Simulation summary

inverse spinel Zn2SnO4 in P4_122, N-on-O substitution, Wyckoff 8d, x = 0.26, y = 0.48, z = 0.99 by r2SCAN with HSE06 band edges -> unpaired-spin count for q = +1 0.00, unpaired-spin count for q = 0 1, unpaired-spin count for q = -1 0.00